r2SCAN run on interstitially incorporated Rh in amorphous Si₃N₄, charge -1, mean over cells' lowest sites (remark: this method missed its lab check; a learned potential made the glass; the guest binds to a flaw of the glass in some cells) finished: dNN of Rh = 2.11 Å
r2SCAN run on hexagonal Ti (P6₃/mmc), Rh substituting for Ti at the I2 intrinsic stacking fault on (0001) (remark: this method probably overstates the magnetism) finished: dNN(Rh), site closest to fault plane = 2.831 Å, nearest-neighbor distance of Rh far from the fault = 2.754 Å, relaxation volume far from the fault = -5.9 Å3
r2SCAN run on interstitially incorporated Rh in amorphous HfSiO₄, charge +3, mean over cells' lowest sites (remark: this method missed its lab check; a learned potential made the glass) finished: dNN of Rh = 1.96 Å
PBEsol run on cubic W (Im3̄m), rhodium replacing tungsten at the pure edge (1/2)⟨111⟩ dislocation, Burgers vector 1/2⟨111⟩, line along ⟨112⟩, glide plane (110), one defect per 7.7 Å of line finished: distance between Rh and its closest neighboring atom in the bulk = 2.75 Å, Löwdin charge of Rh in the bulk = 0.23 e
r2SCAN run on interstitial Rh solute atom in hydrogen-containing amorphous silicon nitride (SiN:H, 20% H), charge 0, mean over cells' lowest sites (remark: this method missed its lab check; the glass is a bond-switching model; the guest binds to a flaw of the glass in some cells) finished: dNN of Rh = 1.78 Å
PBEsol run on Mo (Im-3m), Rh on Mo's site at the 1/2⟨111⟩ edge dislocation, Burgers vector 1/2⟨111⟩, line along ⟨112⟩, glide plane (110), one defect per 7.7 Å of line finished: dNN(Rh) at the dislocation core = 2.48 Å, Löwdin Q(Rh), core site = 0.17 e, distance r from the core center, most stable site = 0.8 Å, excess Voronoi volume of its most stable site in the clean dislocation core = -3.3 %
PBEsol run on Ru (P63/mmc), Rh on Ru's site at the basal ⟨a⟩ edge dislocation, Burgers vector 1/3⟨11-20⟩, line along ⟨1-100⟩, glide plane (0001), one defect per 9.3 Å of line finished: dNN(Rh) at the dislocation core = 2.58 Å, Löwdin Q(Rh), core site = 0.15 e, distance r from the core center, most stable site = 2.3 Å, excess Voronoi volume of its most stable site in the clean dislocation core = 11.2 %